{"compound": "Al4Ni3Pt", "space_group": "Cmmm", "method": "HSE06", "bulk modulus [GPa]": 177}
{"compound": "Ti2Mo2N3", "space_group": "I4/mmm", "method": "HSE06", "bulk modulus [GPa]": 321}
{"compound": "InAu2Mg4", "space_group": "R-3m", "method": "PET-MAD-S 1.6 (machine-learned potential)", "bulk modulus [GPa]": 63}
{"compound": "ordered Cd0.25Zn0.25Hg0.5Se0.75Te0.25", "space_group": "Cm", "method": "PBEsol", "bulk modulus [GPa]": 49}
{"compound": "BaSnS2", "space_group": "P21/m", "method": "r²SCAN", "bulk modulus [GPa]": 35}
{"compound": "Sc4HfCu", "space_group": "P4/mmm", "method": "PBEsol", "bulk modulus [GPa]": 70}
{"compound": "Al2BaGe2O8", "space_group": "P-3", "method": "rigid-ion Morse (force field)", "bulk modulus [GPa]": 70}
{"compound": "CdZn5MgSe7", "space_group": "Cm", "method": "PBEsol", "bulk modulus [GPa]": 60}
{"compound": "PbScO2F", "space_group": "P21/m", "method": "HSE06", "bulk modulus [GPa]": 37}
{"compound": "Zn2ZrO4", "space_group": "Pbam", "method": "rigid-ion Morse (force field)", "bulk modulus [GPa]": 178}
{"compound": "CdNaCsS2", "space_group": "I-4m2", "method": "PBEsol", "bulk modulus [GPa]": 24}
{"compound": "Ag3AlTi4", "space_group": "I4/mmm", "method": "PET-OMAD-S (machine-learned potential)", "bulk modulus [GPa]": 119}